DFT results

compound  system  theory  remark  ΔE of reaction, isolated reactants to isolated products [eV]
a Si dangling bond (backed by three C) near the interface of SiO2 on the polar faces of 4H-SiC (model 3)  0.6 Å into the 4H-SiC from interface 1, the Si face, (0001), of 4H-SiC against SiO2, total charge 0, reaction: Si• + HCl → Si-Cl + H  RPBE  one path at one site in one model; not checked against measurements  0.66